When the band of the Ru-C stretch of CH bonded to two C and Ru (2 modes per cell) at the reacting site before the step O-Ru(EtCp)* + N2H4 → O-Ru(NHNH2)* + EtCpH (earlier: Ru(EtCp)(dmpd) binds at O-H and loses dmpd as Hdmpd; dmpd = 2,4-dimethylpentadienyl) on (101)-oriented alpha-cristobalite SiO2 with 4.9 Q3 Si-OH surface sites per nm² (1.6 nm² surface cell) is calculated with r2SCAN+rVV10 (remark: less sure, as it couples to atoms that were held), the assigned motion's contribution to the vibrational band is 44 %.